{"compound": "wurtzite silicon carbide", "system": "started as wurtzite", "method": "DFT (PBE)", "remark": "doubtful: it includes the strain energy of another functional's geometry", "ΔE relative to P63mc (form 1) [meV per atom]": 4.66}
{"compound": "B11 ZrAg", "space_group": "P4/nmm", "method": "r2SCAN meta-GGA", "density of states within about 0.2 eV of the Fermi energy [states/eV per atom]": 0.543, "average Fermi velocity [10⁵ m/s]": 4.845}
{"compound": "Mn3AlC", "space_group": "Pm-3m", "system": "-2.4% uniaxial strain along [110], other dimensions held", "method": "DFT (PBE)", "remark": "doubtful", "total energy per atom referenced to zero strain [meV per atom]": 8.227}
{"compound": "TiRuO4", "space_group": "P-421m", "system": "+0.5% uniaxial strain along [001]", "method": "AM05", "density of states within about 0.4 eV of the Fermi energy [states/eV per atom]": 0.532}